Calculated properties

Task: estimate the rev-vdW-DF2 result for an ordered monolayer of the amine C6H7N (R-NH2 → RNH2*, R = phenyl) on bare Al(111) (4.15 molecules per nm², 2 per cell) (remark: this kind of calculation missed its lab check; such changes were mostly too negative; a thicker slab binds a little more weakly; not every molecule is bonded to the surface).
Answer: coating-induced work function change -1.41 eV

Task: estimate the r2SCAN+rVV10 result for the band of the bend of OH bonded to two Al (the 6th highest in wavenumber of 7 such; 3 modes per cell) at the reacting site before the step O-H* + (O)2MoF4* → (O)3MoF3* + HF (earlier: MoF6 binds at O-H and loses F as HF, then the grafted group loses F as HF to another O-H) on surface-hydroxylated α-Al2O3(0001) with bridge-bonded OH at an areal density of 15.3 nm⁻² (1.4 nm² cell) (remark: less sure, as it couples to atoms that were held).
Answer: share of the assigned vibration in the band 48 %

Task: estimate the ωB97M-V/SMD//B3LYP-D4 with 12 explicit outer waters and a learned potential's vibrations result for the aqueous conversion of [Ba(C2HO4)(H2O)7]⁺ (tricapped trigonal prismatic, singlet, ligand bound by 2 carboxyl O, protonated at carboxyl O) to [Ba(C2HO4)(H2O)8]⁺ (tricapped trigonal prismatic, singlet, ligand bound by 1 carboxyl O, protonated at carboxyl O) (balanced by liquid water; ligand, in any protonation state: oxalate) (remark: not checked against measurements; unsure by about 10 kJ/mol).
Answer: standard Gibbs free energy change at 25 °C 12.0 kJ/mol

Q: What does r2SCAN+rVV10//rev-vdW-DF2 give for the reaction CHCHCHCHCHCH* + O* → CHCHCHCHCCH* + OH* on the W(110) surface (remark: the same calculation in rev-vdW-DF2 missed its lab check)?
A: The barrier height from the separately adsorbed reactants is 1.68 eV.

Task: estimate the harmonic transition-state theory on r2SCAN+rVV10//rev-vdW-DF2 result for the CoSi(100) surface reaction SiI2N(C(CH3)(NCH(CH3)2))(CH(CH3)2) → SiIN(C(CH3)(NCH(CH3)2))(CH(CH3)2) + I (Co/Si termination, all species adsorbed) (remark: the same calculation in rev-vdW-DF2 missed its lab check on barriers; close to its periodic image, so may depend on the cell's size; the slab's lower magnetic state isn't used).
Answer: log10 of the forward rate coefficient in s⁻¹ at 200 °C 10.7, log10 of the forward rate coefficient in s⁻¹ at 300 °C 11.1, log10 of the forward rate coefficient in s⁻¹ at 400 °C 11.3 and log10 of the backward rate constant in site⁻¹ s⁻¹ at 300 °C and unit coverages 3.9

Task: estimate the r2SCAN+rVV10 result for a free-standing (011) slab of polar orthorhombic (Pca21) HfO2 with 8 cation layers (polar axis c, with 1 HCl taken up on each face per 37 Å² cell) (remark: not checked against measurements; includes the effect of the field from its faces' net charge; the bare film is only metastable; it may have no barrier to the lower form; only metastable).
Answer: adsorption energy per HCl relative to the bare film (negative if favorable) -2.546 eV

Task: estimate the HSE06 on r2SCAN geometries result for a Zn atom (bonded to 5 O at 1.97 to 2.29 Å) in amorphous indium zinc oxide with an atomic In:Zn ratio of 1:3 (defect-free, quenched sample 7) (remark: such values missed their lab check; a learned potential made the glass).
Answer: ⁶⁷Zn quadrupolar coupling constant C_Q -21.4 MHz

Q: What does DFT-HSE06 give for Al on In's site near the interface of amorphous Al2O3 on amorphous In3GaZn2O8 (3.1 Å into the amorphous In3GaZn2O8 from interface 1, at a site bonded to 4 O) (remark: one site in one model; shallow levels aren't counted; includes a wider rearrangement of the stack)?
A: The thermodynamically stable charge state for all Fermi levels in the gap of amorphous In3GaZn2O8 is 0.00 e.

Q: What does r2SCAN+rVV10 give for a shorted capacitor of wurtzite Zn0.67Mg0.33O (0001) between Zr-ended ZrB2(0001) electrodes (8 cation planes thick, ordered alloy with zigzag chains of the rarer cation, AlB2-type ZrB2 strained to fit the film, single domain) (remark: this method missed its lab check; an interface reacted; sensitive to the k-mesh; carriers spilled into the film in r2SCAN+rVV10, so barriers and fields reflect a pinned band edge, not the interface; includes any change in the interface's bonding)?
A: The change in electron Schottky barrier height on polarization reversal (P away from minus toward the electrode) is -0.98 eV and the effective screening length λ_eff is -0.050 Å.

Q: What does r2SCAN ΔSCF on r2SCAN+rVV10 geometries give for a W atom (in a molecule with no bond to the surface; bonded to 4 N) of intact adsorbed W(NtBu)2(NMe2)2 on β-Si3N4(0001) with 6.0 NH2 and 6.0 NH per nm² (coverage 0.67 per nm²) (remark: its lab check passed, but had no case like this; its calibration, in a metal, may not carry over; less sure for a transition metal in a compound)?
A: The binding energy E_b of the tungsten 4f7/2 level with respect to the vacuum level of the surface without adsorbates (calibrated to one measured line) is 37.51 eV.

Q: What does DFT-r2SCAN give for interstitial germanium diffusion in cubic GaP (path: the lowest for long-range travel, charge 0) (remark: a rival form or path lies close; not checked against measurements)?
A: The volume of migration, defined as +∂E_m/∂p is 0.4 Å³, the minimum ∂E_m/∂ε_biax over orientations, (001) plane, tensile strain positive is -36 meV/%, the highest slope of migration energy vs. tensile biaxial strain in the (001) plane among hop orientations is 62 meV/%, the lowest (signed) strain coefficient of the migration energy among orientations, under uniaxial tension along [110] is -91 meV/% and the max. dE_m/dε over orientations (uniaxial stress ∥ [110], tensile ε > 0) is 55 meV/%.

Q: What does HSE06 on r2SCAN geometries give for a Ga atom (bonded to 6 O; 3.05 Å from the defect) at an O vacancy holding one H (charge +1; as H on metal; the missing O was bonded to 3 Ga; nearest metals Ga at 1.9 Å, Ga at 2.1 Å, Ga at 2.1 Å, Ga at 3.0 Å and Ga at 3.2 Å) in amorphous Ga2O3 (a-Ga2O3) (remark: such values missed their lab check; a learned potential made the glass)?
A: The ⁷¹Ga quadrupolar coupling constant C_Q is 13.7 MHz.